First-principles data

| Compound | Case | Theory | Remark | Result |
|---|---|---|---|---|
| a Mo vacancy near the interface of amorphous HfO2 on monolayer MoS2 | 3.1 Å into the monolayer MoS2 from interface 2, at a site bonded to 6 S | TASK | one site in one model; the carrier is trapped on other atoms nearby; not converged with the cell's size; a broken-symmetry spin state; the same calculation in HSE06 missed its lab check | Et − EV (+2/+1, ML MoS2) 0.89 eV |
| V_O near the a-SiO2/1L-MoS2 interface | 7.5 Å into the amorphous SiO2 from interface 1, at a site bonded to 2 Si | HISS | one site in one model; a metastable level in HSE06; includes a wider rearrangement of the stack; not converged with the cell's size; the same calculation in HSE06 missed its lab check | Et − EV (+2/+1, ML MoS2) 1.34 eV |
| V_O near the a-Al2O3/1L-MoS2 interface | 1.5 Å into the amorphous Al2O3 from interface 1, at a site bonded to 3 Al | HSE06+D3(BJ) | one site in one model; one charge is only metastable; includes a wider rearrangement of the stack; not converged with the cell's size; a charge may be bound only by the small cell; a lower structure may be missing; this method missed its lab check | Et − EV (+2/+1, ML MoS2) 3.48 eV; EC − ε(+2/+1) for monolayer MoS2 -1.36 eV; thermodynamic charge-state transition energy (+2/+1) measured from the valence band top of amorphous Al2O3 4.09 eV; trap level (+2/+1) below EC of a-Al2O3 1.35 eV |